DFT results

* CrRh4NiGa2 in P4/mmm: WC magnetic moment 0.42 μB/atom
* Co3Pd in P63/mmc, spins ferromagnetic: DFT-LDA magnetic moment 1.38 μB/atom
* TaCo2In in P4/mmm: PBEsol+SOC magnetic moment 0.30 μB/atom
* KMnCl3 in Pm-3m, (111) plane strained biaxially by -3%, remaining dimensions unchanged: r2SCAN meta-GGA magnetic moment 0.00 μB/atom
* PtCo5Al6 in Cmmm: PBEsol+SOC magnetic moment 0.12 μB/atom
* Ta2VO6 in P42/mnm, biaxial ε_∥ = +3%, (001) plane: WC (remark: not the ground state) magnetic moment 0.33 μB/atom
* PdNi4 in C2/m: WC magnetic moment 0.59 μB/atom
* Ti2FeN in R-3m: DFT (PBEsol) magnetic moment 0.16 μB/atom
* CoPt2In3 in P-3m1: MS1 magnetic moment 0.30 μB/atom
* Pb2FeTaO6 in P4/mmm: r²SCAN+SOC (remark: not the ground state) magnetic moment 0.48 μB/atom
* CoCrS2Br2, two-dimensional structure, +2% uniaxial strain along the shortest lattice vector: HSE06 hybrid DFT magnetic moment 0.50 μB/atom
* Fe3Pd5 in Cmmm, collinear AFM, moments changing sign from one (100) plane to the next: vdW-DF-cx magnetic moment 0.00 μB/atom
* Fe6InGe in P4/mmm, using the Fe6AlGe cell parameters: HSE06 hybrid DFT magnetic moment 2.09 μB/atom
* Sc2MnCuGa4 in Amm2: DFT (PBEsol) magnetic moment 0.30 μB/atom
* HfFe2Al in Fm-3m, +2% uniaxial strain along [110], other dimensions held: DFT (PBEsol) magnetic moment 0.23 μB/atom
* CrAlF6 in Fm-3m: DFT-LDA magnetic moment 0.38 μB/atom
* H4CrO2I2 in Pmna, under 2.5 GPa: PBEsol+SOC magnetic moment 0.44 μB/atom
* CsOsBr6 in R-3m, at 4 GPa: vdW-DF2 magnetic moment 0.37 μB/atom
* Sr4TiCoO8 in Cmmm, under 12 GPa: DFT (PBEsol) magnetic moment 0.07 μB/atom
* CoCu2Al2 in I4/mmm: DFT-LDA magnetic moment 0.28 μB/atom
* MoMnIr6 in P-6m2: r²SCAN+rVV10 (remark: not the ground state) magnetic moment 0.36 μB/atom
* CuV2O6 in P-1, +2% uniaxial deformation along [001]: SCAN magnetic moment 0.11 μB/atom
* Ti4NbCo5 in P4/mmm, biaxial ε_∥ = -2.4%, (100) plane: DFT (PBEsol) (remark: doubtful) magnetic moment 0.00 μB/atom
* MnCu2TeO6 in R3: DFT (PBEsol) magnetic moment 0.29 μB/atom
* Ca2ScRuO6 in C2/m, using the Sr2ScRuO6 cell parameters: MGGAC magnetic moment 0.30 μB/atom
* LaCo4Si in Cmmm: DFT-LDA magnetic moment 0.44 μB/atom
* CrCo2Sn in Fm-3m: HSE06 hybrid DFT magnetic moment 1.14 μB/atom
* MnAu5 in Cmmm: HSE06 hybrid DFT magnetic moment 0.79 μB/atom
* CaCuF6 in R-3: GAM magnetic moment 0.12 μB/atom
* WVS2Se2 in P-6m2: HSEsol magnetic moment 0.18 μB/atom
* C16H24F4CuN2 in C2: r2SCAN meta-GGA magnetic moment 0.02 μB/atom
* CoRhAl in F-43m, using the CoCuAl cell parameters: r2SCAN meta-GGA magnetic moment 0.74 μB/atom